First-principles data

Compound  Symmetry  System  Method  Computed smallest valence-to-conduction band gap at the same k-point [eV]
Sb₄SiSe₈  F4̄3m, #216  -  r²SCAN  1.318
CF₂OS  P2₁/c, #14  (010) biaxial strain, ε = -0.75%  r2SCANh  4.674